Crystal & Space group & Method & Electron density of states mass [m_e] & Effective density of conduction states at 300 K [per cm³] & Distance to the next conduction band [eV] & Hole mass [m_e] & Hole density of states mass [m_e] & Effective density of valence states at 300 K [per cm³] \\
\hline
N2O14S3 & Cc, monoclinic & r2SCAN+rVV10 & 34 & 5e+21 & 0.00 & 6.2 & 10 & 7.9e+20 \\